First-principles data

[rev-vdW-DF2] reaction Ru(dmpd)2(g) + 7 N2H4(g) → Ru(s) + 14 HCN(g) + 18 H2(g), dmpd: 2,4-dimethylpentadienyl (remark: this method missed its lab check, putting depositions too far uphill): electronic reaction energy = 17.64 eV, reaction free energy with each gas at 1 bar (200 °C) = -3.25 eV, reaction free energy with each gas at 1 bar (300 °C) = -6.60 eV, reaction free energy with each gas at 1 bar (400 °C) = -10.00 eV
[r2SCAN] amorphous InGaZnO4 of low density (5.53 g/cm³), In atom (bonded to 6 O; 3.47 Å from the defect) at interstitial H (charge +1; as a hydroxyl; nearest metals Ga at 2.4 Å, Ga at 2.6 Å, Zn at 2.6 Å, Zn at 2.9 Å and Ga at 3.0 Å) (remark: such values missed their lab check, which had only other elements; a learned potential made the glass; the sign means little, as η is near 1): quadrupole coupling C_Q of ¹¹⁵In = 179 MHz, field-gradient asymmetry η = 0.94